Calculated properties

SrZnAsI in R-3m by r2SCAN+D3(BJ) -> electron band mass 0.15 mₑ
Mg2VI6 in P-31m by r2SCAN+D3(BJ) (remark: doubtful) -> electron band mass 1.63 mₑ
Cs2Ag2SeTe in P-6m2 by r²SCAN -> electron band mass 0.12 mₑ
KTlS in P21/m by r²SCAN (remark: doubtful) -> electron band mass 0.43 mₑ
CaSb2SnO6 in R3 by GGA-PBEsol (remark: doubtful) -> electron band mass 0.88 mₑ
Cs2NiPdCoS4 in C2/m by r2SCAN+rVV10 -> electron band mass 1.03 mₑ
SrPbCdO2Br2 in Cm by r²SCAN -> electron band mass 0.84 mₑ
TiSi3C4 in Pmm2 by GFN1-xTB (tight binding) (remark: doubtful) -> electron band mass 4.05 mₑ
Cd2GeSiAs4 in I-4 by SOGGA (remark: doubtful: the gap is so narrow that the bands may be inverted) -> electron band mass 0.03 mₑ
ZnTiN2 in I-42d by r²SCAN -> electron band mass 0.73 mₑ
Cs2TiBr4Cl2 in I4/mmm by r2SCAN+rVV10 (remark: doubtful) -> electron band mass 1.94 mₑ
Ge4SnSe3Te2 in R3m by GGA-PBEsol -> electron band mass 0.33 mₑ
Li3TaSe3S in Cm by HSEsol -> electron band mass 1.21 mₑ
Ga3B2P5 in R3m by AK13 -> electron band mass 0.31 mₑ
MgZn3Ge2O8 in R-3m by WC -> electron band mass 0.24 mₑ
Na2CuPS4 in I-4 by LDA (remark: doubtful) -> electron band mass 1.33 mₑ
CaBiPO6 in P312 by GGA-PBEsol -> electron band mass 0.46 mₑ
NaZnIrH6 in F-43m by TASK -> electron band mass 0.61 mₑ
Sn3Ge3Se2S2Te2 in Cm by r²SCAN -> electron band mass 0.18 mₑ
Ba2ScLiO4 in P4/mmm by LDA -> electron band mass 0.53 mₑ
Li2LaInO4 in I-42m by GGA-PBEsol -> electron band mass 0.52 mₑ
SiSe2 in I-42d, on the lattice of GeSe2 by GGA-PBEsol -> electron band mass 0.50 mₑ
LiZrPtGa in F-43m by LDA -> electron band mass 1.93 mₑ
Sr2CaBN3 in P4/mmm by BEEF-vdW -> electron band mass 0.32 mₑ
HfZr2Ru3Fe3Si3 in Imm2 by AM05 (remark: doubtful: the gap is so narrow that the bands may be inverted) -> electron band mass 0.41 mₑ
KMg2BO3Br2 in R32 by HSE -> electron band mass 0.45 mₑ
Cd5HgSe3Te3 in P3m1 by r2SCAN+D4 -> electron band mass 0.06 mₑ
Ag2Al2S3Te in C2 by r2SCAN+D4 -> electron band mass 0.23 mₑ
ScIn2N3 in Immm by GGA-PBEsol -> electron band mass 0.13 mₑ
RbTlPb2Cl6 in R3 by AM05 -> electron band mass 0.84 mₑ
CsLiSnBr5Cl in P1 by r2SCAN+D3(BJ) -> electron band mass 0.97 mₑ
SrSnBr6 in Fm-3m by GGA-PBEsol -> electron band mass 0.31 mₑ